crystal; space group; theory; result; experiment
Ca₃Ga₄O₉; No. 35; r²SCAN; electronic dielectric constant 3.29; -
Ag₂Ta₄O₁₁; No. 167; r2SCANh; "electronic dielectric constant 5.15; lowest zone-center optical phonon frequency 47 1/cm; top of the phonon spectrum at Γ with the LO–TO correction applied 903 1/cm"; -
barium metaniobate; No. 51; HSE; "electronic dielectric constant 4.81; lowest zone-center optical phonon frequency -234 1/cm; top of the phonon spectrum at Γ with the LO–TO correction applied 910 1/cm"; -
brookite titanium dioxide; No. 61; r2SCANh; "electronic dielectric constant 5.88; lowest zone-center optical phonon frequency 127 1/cm; top of the phonon spectrum at Γ with the LO–TO correction applied 892 1/cm"; TiO2 (rutile, P42/mnm): electronic permittivity = 7 (single crystal, direction not clearly stated)
iron diboride; No. 62; r²SCAN; "electronic dielectric constant 30.37; lowest zone-center optical phonon frequency 247 1/cm; top of the phonon spectrum at Γ with the LO–TO correction applied 947 1/cm"; -
Li₄Ni₃Ti₅O₁₆; No. 8; HSE06, on the structure from r2SCAN+U; electronic dielectric constant 5.03; -
ErCuSe₂; No. 156; r2SCANh; "electronic dielectric constant 7.70; lowest zone-center optical phonon frequency 74 1/cm; top of the phonon spectrum at Γ with the LO–TO correction applied 230 1/cm"; -
gamma-dicalcium silicate; -; HSE; "electronic dielectric constant 2.71; lowest zone-center optical phonon frequency 81 1/cm; top of the phonon spectrum at Γ with the LO–TO correction applied 1020 1/cm"; -
magnesium zirconate; No. 148; r2SCANh; "electronic dielectric constant 3.72; lowest zone-center optical phonon frequency 178 1/cm; top of the phonon spectrum at Γ with the LO–TO correction applied 750 1/cm"; -
Ba₂HgO₂Cl₂; No. 12; HSEsol; "electronic dielectric constant 3.35; lowest zone-center optical phonon frequency 73 1/cm; top of the phonon spectrum at Γ with the LO–TO correction applied 679 1/cm"; -
Zn₂Fe₃CrO₈; No. 166; HSE06, on the structure from r2SCAN+U; electronic dielectric constant 4.65; -
BaMg₂Se₃; No. 71; r²SCAN; electronic dielectric constant 5.24; -
SrMg3GeN4; Cm; r2SCANh; "electronic dielectric constant 4.95; lowest zone-center optical phonon frequency 96 1/cm; top of the phonon spectrum at Γ with the LO–TO correction applied 806 1/cm"; -
Sr₄Cu₂O₇; No. 14; HSE; "electronic dielectric constant 4.76; lowest zone-center optical phonon frequency 89 1/cm; top of the phonon spectrum at Γ with the LO–TO correction applied 748 1/cm"; -
SrZn₂O₃; No. 36; r2SCANh; "electronic dielectric constant 3.54; lowest zone-center optical phonon frequency 83 1/cm; top of the phonon spectrum at Γ with the LO–TO correction applied 588 1/cm"; -
Ca₃Pb₂O₇; No. 36; r2SCANh; "electronic dielectric constant 4.42; lowest zone-center optical phonon frequency 64 1/cm; top of the phonon spectrum at Γ with the LO–TO correction applied 627 1/cm"; -